1. WRh2 [P21/m]: DFT (r2SCAN) density 15.15 g/cm³, energy above competing phases 37 meV/atom, cohesive energy 6.51 eV/atom, states at Fermi level 0.63 per eV per atom
2. Nb5GeSb2 [I4/mcm]: r2SCAN+rVV10 magnetic moment 0.00 μB/atom